DFT results

Formula & Space group & Method & Main component V_zz of the EFG tensor at Zr [×10²¹ V/m²] & (V_xx − V_yy)/V_zz at the Zr site & Magnitude of C_Q(Zr) [MHz] & Highest ν_NQR(Zr) [MHz] \\
\hline
monoclinic ZrNi2Te3 & P21/m & r²SCAN+rVV10 & 4.92 & 0.72 & 20.9 & 5.80 \\